{"compound": "GaCo2ScC", "space_group": "Cmcm, No. 63", "method": "r2SCAN", "worst-axis ρ_0λ [×10⁻¹⁶ Ω m²]": 17.5}
{"compound": "PdNiSrSb2", "space_group": "P4/nmm, No. 129", "method": "r2SCAN", "worst-axis ρ_0λ [×10⁻¹⁶ Ω m²]": 52.9}